Simulation summary

NaIn₃ intermetallic [Pm-3m] was studied in r2SCAN, where its electrical resistivity of a square nanowire 8 nm wide at room temperature (r2SCAN) equals 21.4 μΩ-cm.
Within r2SCAN, zirconium mercury nitride (Zr₂HgN) [P6₃/mmc] is found to have an electrical resistivity of a square nanowire 8 nm wide at room temperature (r2SCAN) of 31.5 μΩ-cm.